Simulation summary

Task: estimate the DFT-LDA result for an orthorhombic PbVO₃Cl(001) slab in Pnma (10.7-Å-thick slab) (remark: doubtful: it includes the strain energy of another functional's geometry).
Answer: surface energy 0.33 J m-2

Task: estimate the DFT (PBEsol) result for Hf3Co4Si4 in Immm.
Answer: cell volume per atom 13.5 Å3/atom

Q: What does rVV10 give for an isolated sheet of monoclinic HfPt₂S₂Se₄ in C2/m (1-layer)?
A: The E_vac − E_CBM is 4.77 eV.

Task: estimate the DFT (PBEsol) result for the (100) surface of TaCo4Ga3 in I4/mmm (6.1 Å film).
Answer: net magnetization 0.00 μB per atom

Task: estimate the r2SCAN+D3(BJ)-ATM+SOC result for Na substituting for Ta in TaS2 in R-3m (1 in 8).
Answer: near-Fermi-level density of states (DOS, window half-width ≈ 0.4 eV) 0.365 states/eV per atom

Task: estimate the DFT (PBEsol) result for orthorhombic MgCdPt₄Ga₂ in Cmmm.
Answer: cell volume per atom 15.2 Å3/atom

Task: estimate the PBEsol+SOC result for the (100) surface of BaMnAs2O8 in C2/m (4.0 Å film) (remark: not the ground state; doubtful).
Answer: electron work function 6.40 eV

Task: estimate the HSEsol+SOC result for a hexagonal ScZrIn(101̄0) slab in P6₃/mmc (17.3-Å-thick slab).
Answer: calculated band gap 0.00 eV

Q: What does HSE06 hybrid DFT give for the (10-10) surface of Fe2Si in P-62m (16.7 Å film)?
A: The electron work function is 4.64 eV.

Task: estimate the HSE06 hybrid DFT result for In3GaAl2P6 in Pm.
Answer: calculated maximum bandgap in the neighbourhood of the Fermi energy 2.202 eV and calculated energy gap between occupied and unoccupied states 2.202 eV

Task: estimate the HSE06 hybrid DFT result for a monoclinic Ag₂Zn₂TeO₆(010) slab in C2/m (9.2-Å-thick slab).
Answer: E_vac − E_CBM 3.54 eV

Q: What does DFT-LDA give for O substituting for N (ON) in rhombohedral dicalcium nitride in R3̄m (1 of 16 replaced)?
A: The near-Fermi-level density of states (DOS, window half-width ≈ 0.4 eV) is 0.322 states/eV per atom.

Task: estimate the DFT-LDA result for the neutral Hf vacancy (VHf) (site 2 of 3) in orthorhombic Hf₅NbRu₆ in Immm (24 atoms per supercell).
Answer: near-Fermi-level density of states (DOS, window half-width ≈ 0.4 eV) 0.323 states/eV per atom

Task: estimate the HSE06 hybrid DFT result for a (110)-oriented film of NiAlP (~12 Å thick, indexed on the ordered crystal's axes).
Answer: near-Fermi-level density of states (DOS, window half-width ≈ 0.2 eV) 0.123 states/eV per atom

Q: What does vdW-DF-cx give for the (010) surface of V3Cr in Immm (8.3 Å film) (remark: doubtful: it includes the strain energy of another functional's geometry)?
A: The surface energy is 3.14 J m-2.

Task: estimate the DFT (PBEsol) result for orthorhombic KLaTi₂O₆ in Amm2.
Answer: unit-cell parameter a 7.798 Å, b 5.494 Å and cell length c 5.495 Å

Q: What does DFT (PBEsol) give for a (001)-oriented film of Au₂Cu₃ (thickness of about 15 Å, with substitution of the outermost Au by Li)?
A: The average nearest-neighbor distance is 2.533 Å, the thickness d from the bottommost to the topmost atom is 12.52 Å and the first-neighbor distance from a substitutional site to the film's host atoms is 2.601 Å.

Task: estimate the HSE06 hybrid DFT result for Sn substituting for Si (SnSi) in hexagonal SrPt₃Si₂ in P6/mmm (1 of 12 replaced).
Answer: energy of substitution 0.57 eV

Q: What does DD-r2SCANH give for tetragonal Cs₂CuAuI₆ in I4/mmm?
A: The calculated maximum bandgap in the neighbourhood of the Fermi energy is 1.661 eV and the calculated energy gap between occupied and unoccupied states is 1.313 eV.

Task: estimate the r2SCAN+D3(BJ) result for an isolated sheet of orthorhombic ZrSnSSe₃ in Pmn2₁ (1-layer).
Answer: average nearest-neighbor distance 2.611 Å, thickness d from the bottommost to the topmost atom 3.135 Å, unit-cell parameter a 3.757 Å and b 6.651 Å

Task: estimate the DFT (PBEsol) result for orthorhombic ScHf₂Al₃ in Imma.
Answer: E_form -0.39 eV per atom

Q: What does DFT (PBEsol) give for an orthorhombic Hf₂NiC(001) slab in Cmcm (6.7-Å-thick slab)?
A: The electron work function is 3.62 eV.

Q: What does DFT (PBEsol) give for monoclinic Y₂NiF₈ in C2/m?
A: The bulk modulus B0 is 95 GPa.

Q: What does r2SCAN meta-GGA give for Au substituting for Mg (AuMg) in NaCl-type magnesium selenide (1 of 16 replaced)?
A: The energy of substitution is 4.26 eV.

Task: estimate the r2SCAN meta-GGA result for a hexagonal MnCuGa(112̄0) slab in P6̄m2 (4.1-Å-thick slab) (remark: doubtful: it includes the strain energy of another functional's geometry).
Answer: surface energy 1.39 J m-2

Q: What does PET-OMat-S (machine-learned potential) give for a hexagonal ScAuIn(101̄0) slab in P6̄2m (11.0-Å-thick slab)?
A: The surface energy is 1.13 J m-2.

Task: estimate the HSE06 hybrid DFT result for a tetragonal Fe₅CoNi₄(110) slab in P4/mmm (3.5-Å-thick slab).
Answer: net magnetization 2.16 μB per atom

Task: estimate the MACE-MPA-0 (machine-learned potential) result for the (100) surface of RbLiWO4 in I-4 (14.4 Å film).
Answer: surface energy 0.35 J m-2

Task: estimate the DFT (PBEsol) result for an orthorhombic V₂MoB₄(100) slab in Immm (7.5-Å-thick slab).
Answer: surface energy 3.80 J m-2

Task: estimate the MACE-MPA-0 (machine-learned potential) result for monoclinic CsKNa₂Te₂ in P2₁/m.
Answer: cell volume per atom 38.2 Å3/atom

Task: estimate the DFT (PBEsol) result for In4TeS3 in Fmm2.
Answer: maximum phonon frequency at Γ (simulation cell) 312.9 cm-1

Q: What does optB88-vdW give for a (001)-oriented film of Cr₂Rh₅ (~10 Å thick ({11-23} of the parent hexagonal lattice))?
A: The net magnetization is 0.19 μB per atom.